[SevenNet-0 (machine-learned potential)] yttrium rhenium platinum silicide Y2RePt3Si4 in P-4m2: arithmetic mean of the Voigt and Reuss shear moduli = 30.77 GPa, aggregate Young's modulus Y (VRH) = 86.90 GPa, c11 = 191.5 GPa, c12 = 139.8 GPa, c13 = 150.8 GPa, c33 = 224.0 GPa
[MACE-MPA-0 (machine-learned potential)] calcium zinc oxysulfide (CaZnOS) in P6_3mc: arithmetic mean of the Voigt and Reuss shear moduli = 34.38 GPa, aggregate Young's modulus Y (VRH) = 88.68 GPa, c11 = 124.5 GPa, c12 = 51.92 GPa, c13 = 46.35 GPa, c33 = 99.56 GPa
[DFT (PBEsol)] intermetallic Ca8Rh in Fm-3m: arithmetic mean of the Voigt and Reuss shear moduli = 8.84 GPa, aggregate Young's modulus Y (VRH) = 23.06 GPa, c11 = 26.89 GPa, c12 = 15.89 GPa, c44 = 12.16 GPa, VRH Poisson's ratio = 0.303
[MACE-MPA-0 (machine-learned potential)] calcium magnesium oxide Ca3MgO in Pm-3m: arithmetic mean of the Voigt and Reuss shear moduli = 17.69 GPa, aggregate Young's modulus Y (VRH) = 46.10 GPa, c11 = 46.19 GPa, c12 = 35.26 GPa, c44 = 36.73 GPa, VRH Poisson's ratio = 0.302
[PET-OMat-S (machine-learned potential)] intermetallic VCuZn2 in P4/mmm (remark: not the ground state): arithmetic mean of the Voigt and Reuss shear moduli = 49.09 GPa, aggregate Young's modulus Y (VRH) = 128.7 GPa, c11 = 153.7 GPa, c12 = 96.10 GPa, c13 = 97.31 GPa, c33 = 135.0 GPa
[PET-OMAD-S (machine-learned potential)] InAl2P2Sb in Imm2: arithmetic mean of the Voigt and Reuss shear moduli = 29.40 GPa, aggregate Young's modulus Y (VRH) = 76.76 GPa, VRH Poisson's ratio = 0.305, Vickers hardness HV from an empirical formula = 4.439 GPa, longitudinal wave velocity of the polycrystalline aggregate = 5.138 km/s, transverse wave speed cT in a polycrystalline solid = 2.719 km/s
[PET-OMat-S (machine-learned potential)] intermetallic IrCoNi2Al4 in Fmmm: arithmetic mean of the Voigt and Reuss shear moduli = 62.82 GPa, aggregate Young's modulus Y (VRH) = 168.2 GPa, frequency of the highest optical mode at Γ in the computed cell = 382.5 cm^-1, total-energy difference E − E(ordered Pmm2) = 1.394 meV/atom, VRH Poisson's ratio = 0.339, longitudinal wave velocity of the polycrystalline aggregate = 5.700 km/s
[MACE-MPA-0 (machine-learned potential)] Rh21B6Sn2 in Fm-3m: arithmetic mean of the Voigt and Reuss shear moduli = 72.15 GPa, aggregate Young's modulus Y (VRH) = 197.2 GPa, c11 = 353.9 GPa, c12 = 193.0 GPa, c44 = 67.08 GPa, VRH Poisson's ratio = 0.367
[PET-OMat-S+D3(BJ) (machine-learned potential)] scandium gold vanadium oxide ScAuV2O7 in C2: arithmetic mean of the Voigt and Reuss shear moduli = 32.35 GPa, aggregate Young's modulus Y (VRH) = 82.63 GPa, VRH Poisson's ratio = 0.277, longitudinal wave velocity of the polycrystalline aggregate = 4.613 km/s, transverse wave speed cT in a polycrystalline solid = 2.561 km/s, ΘD (elastic) = 352.8 K
[r2SCAN meta-GGA] sodium lithium vanadium sulfide NaLiV2S4 in P-3m1, keeping the NaLiTa2S4 lattice: arithmetic mean of the Voigt and Reuss shear moduli = 46.48 GPa, aggregate Young's modulus Y (VRH) = 110.1 GPa, c11 = 144.1 GPa, c12 = 33.25 GPa, c13 = 13.98 GPa
[SevenNet-0 (machine-learned potential)] lanthanum indium sulfide La4In5S13 in Pbam: arithmetic mean of the Voigt and Reuss shear moduli = 19.24 GPa, aggregate Young's modulus Y (VRH) = 52.07 GPa, VRH Poisson's ratio = 0.353, longitudinal wave velocity of the polycrystalline aggregate = 4.188 km/s, transverse wave speed cT in a polycrystalline solid = 1.996 km/s, ΘD (elastic) = 231.2 K
[PET-OMat-S (machine-learned potential)] scandium nickel oxide ScNiO3 in Pnma: arithmetic mean of the Voigt and Reuss shear moduli = 47.56 GPa, aggregate Young's modulus Y (VRH) = 130.3 GPa, VRH Poisson's ratio = 0.369, longitudinal wave velocity of the polycrystalline aggregate = 6.724 km/s, transverse wave speed cT in a polycrystalline solid = 3.059 km/s, ΘD (elastic) = 478.0 K
[SevenNet-l3i5+D3(BJ) (machine-learned potential)] sodium aluminum titanium selenide NaAlTiSe4 in I-4: arithmetic mean of the Voigt and Reuss shear moduli = 4.60 GPa, aggregate Young's modulus Y (VRH) = 12.83 GPa, c11 = 38.71 GPa, c12 = 16.94 GPa, c13 = 18.63 GPa, c33 = 18.12 GPa
[DFT (PBEsol)] magnesium lutetium tantalum oxide Mg2LuTaO6 in R3: arithmetic mean of the Voigt and Reuss shear moduli = 82.48 GPa, aggregate Young's modulus Y (VRH) = 210.3 GPa, c11 = 282.1 GPa, c12 = 119.6 GPa, c13 = 91.42 GPa
[PET-MAD-S 1.6 (machine-learned potential)] Cu2CdTiSe2Te2 in Fmm2: arithmetic mean of the Voigt and Reuss shear moduli = 14.87 GPa, aggregate Young's modulus Y (VRH) = 41.06 GPa, VRH Poisson's ratio = 0.381, longitudinal wave velocity of the polycrystalline aggregate = 3.713 km/s, transverse wave speed cT in a polycrystalline solid = 1.628 km/s, ΘD (elastic) = 184.9 K
[MACE-MPA-0 (machine-learned potential)] magnesium aluminum tantalum oxide Mg2AlTaO6 in R3, keeping the Mg2ScTaO6 lattice: arithmetic mean of the Voigt and Reuss shear moduli = 31.90 GPa, aggregate Young's modulus Y (VRH) = 86.32 GPa, c11 = 226.4 GPa, c12 = 77.15 GPa, c13 = 26.17 GPa, c33 = 184.9 GPa
[PET-OMat-S (machine-learned potential)] In2SSe2 in Cc: arithmetic mean of the Voigt and Reuss shear moduli = 11.24 GPa, aggregate Young's modulus Y (VRH) = 27.88 GPa, VRH Poisson's ratio = 0.241, longitudinal wave velocity of the polycrystalline aggregate = 2.677 km/s, transverse wave speed cT in a polycrystalline solid = 1.564 km/s, ΘD (elastic) = 165.6 K
[PET-OMat-S (machine-learned potential)] intermetallic Pt5CuAl4 in P4/mmm: arithmetic mean of the Voigt and Reuss shear moduli = 40.11 GPa, aggregate Young's modulus Y (VRH) = 112.2 GPa, c11 = 205.4 GPa, c12 = 197.0 GPa, c13 = 131.8 GPa, c33 = 329.6 GPa
[MACE-MPA-0 (machine-learned potential)] intermetallic NbFeIr2 in P4/mmm: arithmetic mean of the Voigt and Reuss shear moduli = 141.9 GPa, aggregate Young's modulus Y (VRH) = 363.8 GPa, c11 = 423.0 GPa, c12 = 194.9 GPa, c13 = 204.6 GPa, c33 = 448.2 GPa
[PET-OMat-S (machine-learned potential)] Cu3AgGe2S4Se2 in P1: arithmetic mean of the Voigt and Reuss shear moduli = 24.39 GPa, aggregate Young's modulus Y (VRH) = 64.81 GPa, VRH Poisson's ratio = 0.329, longitudinal wave velocity of the polycrystalline aggregate = 4.439 km/s, transverse wave speed cT in a polycrystalline solid = 2.243 km/s, ΘD (elastic) = 272.1 K
[PET-MAD-S 1.6 (machine-learned potential)] Sr4PBr5 in C2/m: arithmetic mean of the Voigt and Reuss shear moduli = 12.17 GPa, aggregate Young's modulus Y (VRH) = 30.20 GPa, VRH Poisson's ratio = 0.241, longitudinal wave velocity of the polycrystalline aggregate = 3.136 km/s, transverse wave speed cT in a polycrystalline solid = 1.832 km/s, ΘD (elastic) = 183.6 K
[rev-vdW-DF2] AlTeF in P-1: arithmetic mean of the Voigt and Reuss shear moduli = 13.18 GPa, aggregate Young's modulus Y (VRH) = 33.04 GPa, VRH Poisson's ratio = 0.253
[SevenNet-0 (machine-learned potential)] intermetallic EuGaPb in P6_3/mmc: arithmetic mean of the Voigt and Reuss shear moduli = 10.94 GPa, aggregate Young's modulus Y (VRH) = 30.01 GPa, c11 = 54.41 GPa, c12 = 38.27 GPa, c13 = 32.76 GPa, c33 = 42.35 GPa
[PET-MAD-S 1.6 (machine-learned potential)] K2ZrPoO6 in Fm-3m: arithmetic mean of the Voigt and Reuss shear moduli = 97.04 GPa, aggregate Young's modulus Y (VRH) = 239.8 GPa, c11 = 345.4 GPa, c12 = 53.76 GPa, c44 = 73.48 GPa, VRH Poisson's ratio = 0.235